Computed values

reaction 5 NbF5(g) + 37/4 SiHCl3(g) + 37/4 H2(g) → Nb5Si3(s) + 25/4 SiF4(g) + 111/4 HCl(g) / rev-vdW-DF2 (remark: this method missed its lab check, putting depositions too far uphill) / ΔE_rxn (electronic) 7.75 eV / ΔG_rxn (200 °C, each gas at 1 bar) 1.75 eV / ΔG_rxn (300 °C, each gas at 1 bar) 0.50 eV / ΔG_rxn (400 °C, each gas at 1 bar) -0.74 eV
reaction Ru(C2H5)Cp(CO)2(g) + 7 O2(g) → Ru(s) + 7 CO2(g) + 2 CO(g) + 5 H2(g) / rev-vdW-DF2 (remark: this method missed its lab check, putting depositions too far uphill) / ΔE_rxn (electronic) -25.77 eV / ΔG_rxn (200 °C, each gas at 1 bar) -29.97 eV / ΔG_rxn (300 °C, each gas at 1 bar) -30.68 eV / ΔG_rxn (400 °C, each gas at 1 bar) -31.40 eV
reaction Ni(CH2CHCH2)Cp(g) + 2/3 Si3H8(g) → NiSi2(s) + CpH(g) + CH3CHCH2(g) + 5/3 H2(g) / RPBE//rev-vdW-DF2 (remark: this method missed its lab check, putting depositions too far uphill) / ΔE_rxn (electronic) -2.18 eV / ΔG_rxn (200 °C, each gas at 1 bar) -3.19 eV / ΔG_rxn (300 °C, each gas at 1 bar) -3.41 eV / ΔG_rxn (400 °C, each gas at 1 bar) -3.63 eV
reaction 1/2 [Cu(Me-amd)]2(g) + 8/3 [AlH(CH3)2]2(g) → CuAl(s) + 1/3 Al(Me-amd)(CH3)2(g) + 2/3 AlH2(Me-amd)(g) + 10/3 Al(CH3)3(g) + 2 H2(g), Me-amd: N,N'-dimethylacetamidinate / RPBE//rev-vdW-DF2 (remark: this method missed its lab check, putting depositions too far uphill) / ΔE_rxn (electronic) -0.27 eV / ΔG_rxn (200 °C, each gas at 1 bar) -2.81 eV / ΔG_rxn (300 °C, each gas at 1 bar) -3.29 eV / ΔG_rxn (400 °C, each gas at 1 bar) -3.78 eV
reaction Ir(CH2CHCHCH2)Cp(g) + 5/8 CH3OH(g) → Ir(s) + 9/4 CH2CHCHCH2(g) + 5/8 CO(g) / r2SCAN+rVV10//rev-vdW-DF2 (remark: this method missed its lab check, putting depositions too far uphill) / ΔE_rxn (electronic) 0.50 eV / ΔG_rxn (200 °C, each gas at 1 bar) -0.79 eV / ΔG_rxn (300 °C, each gas at 1 bar) -1.03 eV / ΔG_rxn (400 °C, each gas at 1 bar) -1.28 eV
reaction Rh(acac)3(g) + 1/2 (CH3)3CNH2(g) → Rh(s) + 3 Hacac(g) + 1/2 CH3CCH(g) + 1/2 HCN(g), Hacac: acetylacetone (enol), acac: acetylacetonate / rev-vdW-DF2 (remark: this method missed its lab check, putting depositions too far uphill) / ΔE_rxn (electronic) 1.90 eV / ΔG_rxn (200 °C, each gas at 1 bar) -0.56 eV / ΔG_rxn (300 °C, each gas at 1 bar) -1.02 eV / ΔG_rxn (400 °C, each gas at 1 bar) -1.46 eV
reaction 2/11 Ir(s) + Zn(C2H5)2(g) → 1/11 Ir2Zn11(s) + 3/2 C(s) + 5/2 CH4(g) / optB88-vdW//rev-vdW-DF2 (remark: this method missed its lab check, putting depositions too far uphill) / ΔE_rxn (electronic) -2.48 eV / ΔG_rxn (200 °C, each gas at 1 bar) -3.25 eV / ΔG_rxn (300 °C, each gas at 1 bar) -3.39 eV / ΔG_rxn (400 °C, each gas at 1 bar) -3.52 eV
reaction 2 RuSi(s) + SiH4(g) → Ru2Si3(s) + 2 H2(g) / rev-vdW-DF2 (remark: not checked against measurements) / ΔE_rxn (electronic) -0.82 eV / ΔG_rxn (200 °C, each gas at 1 bar) -1.31 eV / ΔG_rxn (300 °C, each gas at 1 bar) -1.40 eV / ΔG_rxn (400 °C, each gas at 1 bar) -1.49 eV
the reaction MoBr4(g) + 2 Al(CH3)3(g) → Mo(s) + 2 Al(CH3)Br2(g) + 2 C2H6(g) / RPBE//rev-vdW-DF2 (remark: this method missed its lab check, putting depositions too far uphill) / ΔE_rxn (electronic) -4.37 eV / ΔG_rxn (200 °C, each gas at 1 bar) -4.39 eV / ΔG_rxn (300 °C, each gas at 1 bar) -4.42 eV / ΔG_rxn (400 °C, each gas at 1 bar) -4.45 eV
reaction 2 RuCp2(g) + 3 SiH4(g) → Ru2Si3(s) + 2 CpH(g) + 5 C2H4(g) / RPBE//rev-vdW-DF2 (remark: this method missed its lab check, putting depositions too far uphill) / ΔE_rxn (electronic) -3.85 eV / ΔG_rxn (200 °C, each gas at 1 bar) -5.14 eV / ΔG_rxn (300 °C, each gas at 1 bar) -5.55 eV / ΔG_rxn (400 °C, each gas at 1 bar) -5.94 eV
the reaction TiCpCl3(g) + 2 SiH3CH3(g) → TiSi2(s) + 7/5 CpH(g) + 14/5 H2(g) + 3 HCl(g) / optB88-vdW//rev-vdW-DF2 (remark: this method missed its lab check, putting depositions too far uphill) / ΔE_rxn (electronic) 5.29 eV / ΔG_rxn (200 °C, each gas at 1 bar) 2.64 eV / ΔG_rxn (300 °C, each gas at 1 bar) 2.17 eV / ΔG_rxn (400 °C, each gas at 1 bar) 1.70 eV
the reaction 2 Co(iPr-dad)2(g) + SiCl4(g) → Co2Si(s) + 4 CH3CN(g) + 2 C2H4(g) + 10 C2H2(g) + 4 H2(g) + 4 HCl(g) + 4 NH3(g), iPr-dad: 1,4-diisopropyl-1,4-diazabutadiene / r2SCAN+rVV10//rev-vdW-DF2 (remark: this method missed its lab check, putting depositions too far uphill) / ΔE_rxn (electronic) 36.04 eV / ΔG_rxn (200 °C, each gas at 1 bar) 14.39 eV / ΔG_rxn (300 °C, each gas at 1 bar) 10.49 eV / ΔG_rxn (400 °C, each gas at 1 bar) 6.57 eV
reaction Ni(tmeda)Cl2(g) + 2 SiH3N(CH3)2(g) → NiSi(s) + tmeda(g) + 2 CH3NCH2(g) + SiCl2(g) + 4 H2(g), tmeda: tetramethylethylenediamine / RPBE//rev-vdW-DF2 (remark: this method missed its lab check, putting depositions too far uphill) / ΔE_rxn (electronic) 1.68 eV / ΔG_rxn (200 °C, each gas at 1 bar) -2.21 eV / ΔG_rxn (300 °C, each gas at 1 bar) -2.88 eV / ΔG_rxn (400 °C, each gas at 1 bar) -3.57 eV
the reaction 20 Mo(s) + Mo(CH2CHCH2)Cp(CO)2(g) → 10 Mo2C(s) + MoO2(s) + 5 H2(g) / r2SCAN+rVV10//rev-vdW-DF2 (remark: this method missed its lab check, putting depositions too far uphill) / ΔE_rxn (electronic) -8.45 eV / ΔG_rxn (200 °C, each gas at 1 bar) -11.48 eV / ΔG_rxn (300 °C, each gas at 1 bar) -11.83 eV / ΔG_rxn (400 °C, each gas at 1 bar) -12.21 eV
reaction NbCl5(g) + 11/2 SiHCl3(g) + H2(g) → NbSi2(s) + 7/2 SiCl4(g) + 15/2 HCl(g) / r2SCAN+rVV10//rev-vdW-DF2 (remark: this method missed its lab check, putting depositions too far uphill) / ΔE_rxn (electronic) 4.01 eV / ΔG_rxn (200 °C, each gas at 1 bar) 2.10 eV / ΔG_rxn (300 °C, each gas at 1 bar) 1.72 eV / ΔG_rxn (400 °C, each gas at 1 bar) 1.34 eV
reaction Ru(CH2CHCH2)2(cod)(g) → Ru(s) + 17/2 C(s) + 11/2 CH4(g), cod: 1,5-cyclooctadiene / rev-vdW-DF2 (remark: this method missed its lab check, putting depositions too far uphill) / ΔE_rxn (electronic) -6.22 eV / ΔG_rxn (200 °C, each gas at 1 bar) -9.61 eV / ΔG_rxn (300 °C, each gas at 1 bar) -10.24 eV / ΔG_rxn (400 °C, each gas at 1 bar) -10.86 eV
reaction TiI4(g) + 4/3 SiH3N(CH3)2(g) → TiSi(s) + 1/3 SiI4(g) + 4/3 HN(CH3)2(g) + 8/3 HI(g) / r2SCAN+rVV10//rev-vdW-DF2 (remark: this method missed its lab check, putting depositions too far uphill) / ΔE_rxn (electronic) 2.36 eV / ΔG_rxn (200 °C, each gas at 1 bar) 1.23 eV / ΔG_rxn (300 °C, each gas at 1 bar) 1.00 eV / ΔG_rxn (400 °C, each gas at 1 bar) 0.78 eV
reaction 37/4 RhSi(s) + [RhCl(CO)2]2(g) → 9/4 Rh5Si3(s) + 2 SiO2(s) + 4 C(s) + 1/2 SiCl4(g) / rev-vdW-DF2 (remark: this method missed its lab check, putting depositions too far uphill) / ΔE_rxn (electronic) -11.46 eV / ΔG_rxn (200 °C, each gas at 1 bar) -10.29 eV / ΔG_rxn (300 °C, each gas at 1 bar) -10.08 eV / ΔG_rxn (400 °C, each gas at 1 bar) -9.85 eV
reaction Co(acac)2(g) + 2/3 Si3H8(g) → CoSi2(s) + 2 CH3CCH(g) + 2 HCHO(g) + 2 CO(g) + 11/3 H2(g), acac: acetylacetonate / RPBE//rev-vdW-DF2 (remark: this method missed its lab check, putting depositions too far uphill) / ΔE_rxn (electronic) 5.67 eV / ΔG_rxn (200 °C, each gas at 1 bar) -0.63 eV / ΔG_rxn (300 °C, each gas at 1 bar) -1.76 eV / ΔG_rxn (400 °C, each gas at 1 bar) -2.90 eV
reaction 7/6 [Al(N(CH3)2)3]2(g) + TiBr4(g) → TiAl(s) + 4/3 AlBr3(g) + 7/2 HN(CH3)2(g) + 7/2 CH3NCH2(g) / rev-vdW-DF2 (remark: this method missed its lab check, putting depositions too far uphill) / ΔE_rxn (electronic) 8.17 eV / ΔG_rxn (200 °C, each gas at 1 bar) 2.71 eV / ΔG_rxn (300 °C, each gas at 1 bar) 1.67 eV / ΔG_rxn (400 °C, each gas at 1 bar) 0.64 eV
reaction 4 CoSi(s) + [CoCl2]2(g) → 3 Co2Si(s) + SiCl4(g) / RPBE//rev-vdW-DF2 (remark: this method missed its lab check, putting depositions too far uphill) / ΔE_rxn (electronic) -2.72 eV / ΔG_rxn (200 °C, each gas at 1 bar) -2.35 eV / ΔG_rxn (300 °C, each gas at 1 bar) -2.27 eV / ΔG_rxn (400 °C, each gas at 1 bar) -2.19 eV
reaction 4 RuAl(s) + [Al(N(CH3)2)3]2(g) → 6 AlN(s) + 4 Ru(s) + 3 C(s) + 9 CH4(g) / optB88-vdW//rev-vdW-DF2 (remark: this method missed its lab check, putting depositions too far uphill) / ΔE_rxn (electronic) -14.43 eV / ΔG_rxn (200 °C, each gas at 1 bar) -19.76 eV / ΔG_rxn (300 °C, each gas at 1 bar) -20.70 eV / ΔG_rxn (400 °C, each gas at 1 bar) -21.62 eV
reaction Cu(acac)2(g) + 2 [AlCl3]2(g) + 4 H2(g) → CuAl2(s) + 2 Al(acac)Cl2(g) + 8 HCl(g), acac: acetylacetonate / optB88-vdW//rev-vdW-DF2 (remark: this method missed its lab check, putting depositions too far uphill) / ΔE_rxn (electronic) 5.05 eV / ΔG_rxn (200 °C, each gas at 1 bar) 2.92 eV / ΔG_rxn (300 °C, each gas at 1 bar) 2.48 eV / ΔG_rxn (400 °C, each gas at 1 bar) 2.04 eV
the reaction Ti(CH3)Cl3(g) + 13/2 [AlH(CH3)2]2(g) → Al3Ti(s) + 7 Al(CH3)3(g) + 3 Al(CH3)2Cl(g) + 13/2 H2(g) / RPBE//rev-vdW-DF2 (remark: this method missed its lab check, putting depositions too far uphill) / ΔE_rxn (electronic) 1.98 eV / ΔG_rxn (200 °C, each gas at 1 bar) -4.55 eV / ΔG_rxn (300 °C, each gas at 1 bar) -5.81 eV / ΔG_rxn (400 °C, each gas at 1 bar) -7.06 eV
the reaction TaI5(g) + 2 SiCl4(g) + 13/2 H2(g) → TaSi2(s) + 8 HCl(g) + 5 HI(g) / r2SCAN+rVV10//rev-vdW-DF2 (remark: this method missed its lab check, putting depositions too far uphill) / ΔE_rxn (electronic) 8.40 eV / ΔG_rxn (200 °C, each gas at 1 bar) 5.56 eV / ΔG_rxn (300 °C, each gas at 1 bar) 5.00 eV / ΔG_rxn (400 °C, each gas at 1 bar) 4.44 eV
reaction 2 Mo(s) + NH3(g) → Mo2N(s) + 3/2 H2(g) / RPBE//rev-vdW-DF2 (remark: not checked against measurements) / ΔE_rxn (electronic) 0.37 eV / ΔG_rxn (200 °C, each gas at 1 bar) -0.12 eV / ΔG_rxn (300 °C, each gas at 1 bar) -0.16 eV / ΔG_rxn (400 °C, each gas at 1 bar) -0.20 eV
reaction MoO2Br2(g) + 5 SiH2I2(g) → MoSi2(s) + SiBr2(g) + 2 SiO(g) + 5 H2(g) + 5 I2(g) / rev-vdW-DF2 (remark: this method missed its lab check, putting depositions too far uphill) / ΔE_rxn (electronic) 7.98 eV / ΔG_rxn (200 °C, each gas at 1 bar) 3.84 eV / ΔG_rxn (300 °C, each gas at 1 bar) 3.05 eV / ΔG_rxn (400 °C, each gas at 1 bar) 2.26 eV
reaction 1/4 Mo(s) + MoO2F2(g) → 3/4 MoO2(s) + 1/2 MoOF4(g) / optB88-vdW//rev-vdW-DF2 (remark: this method missed its lab check, putting depositions too far uphill) / ΔE_rxn (electronic) -1.39 eV / ΔG_rxn (200 °C, each gas at 1 bar) -0.78 eV / ΔG_rxn (300 °C, each gas at 1 bar) -0.66 eV / ΔG_rxn (400 °C, each gas at 1 bar) -0.55 eV
overall reaction W(CH3)6 (g) → W (s) + 6 CH3 (g) / optB88-vdW//rev-vdW-DF2 (remark: this method missed its lab check, putting depositions too far uphill) / ΔE_rxn (electronic) 7.47 eV / ΔG_rxn (200 °C, each gas at 1 bar) 3.15 eV / ΔG_rxn (300 °C, each gas at 1 bar) 2.38 eV / ΔG_rxn (400 °C, each gas at 1 bar) 1.61 eV
the reaction CoCp2(g) + 47/14 Al(CH3)3(g) → CoAl(s) + 33/14 Al(CH3)2Cp(g) + 25/7 CH4(g) / rev-vdW-DF2 (remark: this method missed its lab check, putting depositions too far uphill) / ΔE_rxn (electronic) -3.74 eV / ΔG_rxn (200 °C, each gas at 1 bar) -3.91 eV / ΔG_rxn (300 °C, each gas at 1 bar) -3.97 eV / ΔG_rxn (400 °C, each gas at 1 bar) -4.02 eV
reaction 11 Al(CH3CH(CH2)CH3)3(g) + 2 Rh(C2H4)2Cp(g) → Rh2Al9(s) + 2 AlCp(g) + 33 CH3C(CH2)CH3(g) + 4 C2H4(g) + 33/2 H2(g) / rev-vdW-DF2 (remark: this method missed its lab check, putting depositions too far uphill) / ΔE_rxn (electronic) 19.40 eV / ΔG_rxn (200 °C, each gas at 1 bar) -15.46 eV / ΔG_rxn (300 °C, each gas at 1 bar) -21.67 eV / ΔG_rxn (400 °C, each gas at 1 bar) -27.90 eV
reaction RhCp(CO)2(g) + 2 AlH3(N(CH3)3)(g) → RhAl(s) + AlCp(g) + 2 N(CH3)3(g) + 2 CO(g) + 3 H2(g) / rev-vdW-DF2 (remark: this method missed its lab check, putting depositions too far uphill) / ΔE_rxn (electronic) -0.03 eV / ΔG_rxn (200 °C, each gas at 1 bar) -3.29 eV / ΔG_rxn (300 °C, each gas at 1 bar) -3.91 eV / ΔG_rxn (400 °C, each gas at 1 bar) -4.53 eV